Computed values

## 4H-SiC in P63mc, Mg on Si's site next to S on C's site, 4H polytype, charge +1, spin 1/2, on the quasi-cubic site of C and the quasi-cubic site of Si, about C1 symmetry
HSE06 hybrid DFT results
net spin on all the C atoms: 0.92 electrons
net spin on all the Mg atoms: 0.05 electrons
net spin on all the S atoms: 0.01 electrons
net spin on all the Si atoms: 0.02 electrons